First-principles data

Within r2SCAN with HSE06 band edges, a Se-on-Zn antisite (Se<sub>Zn</sub>) in ZnGa<sub>2</sub>Se<sub>4</sub> (zinc selenogallate) (P-42m) (optimal growth conditions for forming the defect) is found to have an E<sub>form</sub> (E<sub>F</sub> at midgap) of 1.51 eV.

F vacancy in Ba3Al2F12 (Pnnm) (site 4g at 0.04 0.86 0) was studied in r2SCAN with HSE06 band edges, where its photoluminescence linewidth at 300 K for recombination of a valence-band hole with the defect in charge state 0 equals 0.67 eV.